RbLiCuAs (P21/m) by HSE06 => shortest distance from Rb to its first shell of neighbours 3.431 Å, longest distance from Rb to its first shell of neighbours 4.298 Å